In5P2AsSb2 [#119] was studied in GGA-PBEsol, where its formation enthalpy equals -0.11 eV atom⁻¹.
Within MACE-MPA-0 (machine-learned potential), Ta3Ir4Al [#123] (remark: without LO-TO splitting) is found to have a highest phonon wavenumber at q = 0 (without LO–TO splitting) of 324 cm^-1.
Within LDA, LiInO2 [#166] is found to have a softest optical mode frequency at q = 0 (negative if unstable) of -136.1 cm^-1.
Within r²SCAN, BaV2SnO6 [#123] is found to have a formation enthalpy of -2.49 eV atom⁻¹.
Ta3TiC2Ge2 [#156] was studied in HSE, where its volume equals 13.8 Å^3/atom.
Cd6STe5 [#156] was studied in GGA-PBEsol, where its polycrystalline transverse sound velocity equals 1.553 km s⁻¹ and its elastic-constant Debye temperature T_D equals 162.9 K.
Within SevenNet-0 (machine-learned potential), KReF6 [#225] is found to have an elastic stiffness c11 of 29.17 GPa, an elastic stiffness c12 of 10.66 GPa and an elastic stiffness c44 of 0.26 GPa.
Within GGA-PBEsol, Li3SbSe4 [I4/mmm] is found to have a volume of 20.0 Å^3/atom.